Simulation summary

Task: estimate the PBEsol result for a F atom occupying an O lattice site (FO) (next to 4 Be) in Be3CuO4 [Amm2, #38] (1 out of 16) (remark: doubtful: it includes the strain energy of another functional's geometry).
Answer: substitution energy E_sub -1.2 eV

Q: What does PBEsol give for Mn substituting for Li in LiNO3 [R-3c] (1 in 8)?
A: The substitution energy E_sub is 3.0 eV.

Task: estimate the PBEsol result for a Sn atom occupying an As lattice site (SnAs) (next to 1 Al and 3 Ga) in Ga2AlAs3 [Imm2, #44] (1-in-15 doping, with +0.75% equibiaxial strain parallel to (001)).
Answer: substitution energy E_sub 1.7 eV

Q: What does PBEsol give for a Cd atom occupying a Zn lattice site (CdZn) (site 6 of 6) in Zn3S2Se [P3m1, #156] (1 out of 18)?
A: The substitution energy E_sub is 0.5 eV.

Q: What does PBE give for N substituting for C (next to 1 Si) in Pt2Si3C3Sn2 [P3m1] (1 in 12) (remark: doubtful: it includes the strain energy of another functional's geometry)?
A: The substitution energy E_sub is -2.5 eV.

Q: What does PBE+D3(BJ) give for a P atom occupying a Te lattice site (PTe) (site 1 of 4) in MoTe4Br [P-1, #2] (1 out of 16)?
A: The substitution energy E_sub is 0.9 eV.

Task: estimate the PBE result for an O atom occupying a N lattice site (ON) in TiTaCN [R3m, #160] (1 out of 7) (remark: doubtful: it includes the strain energy of another functional's geometry).
Answer: substitution energy E_sub -1.3 eV

Task: estimate the SevenNet-0 (machine-learned potential) result for a Te atom occupying an As lattice site (TeAs) in In3P2As [I-4m2, #119] (1 out of 5).
Answer: substitution energy E_sub 0.1 eV